Simulation summary

1. [VO(C2HO4)(C2H2O4)(OH)(H2O)2]⁺ dissolved in water, octahedral, singlet, ligand bound by 2 carboxyl O, protonated at carboxyl O ×3; ligand, in any protonation state: oxalate: B3LYP-D4/C-PCM with 12 explicit outer waters (remark: a species often fell apart among outer waters) mean bond length from V to the ligand's carboxyl O 2.153 Å, mean bond length from V to oxo 1.559 Å, mean bond length from V to hydroxide 1.748 Å, mean bond length from V to water 2.019 Å, number of hydrogen bonds donated to the outer waters 7, number of hydrogen bonds accepted from the outer waters 5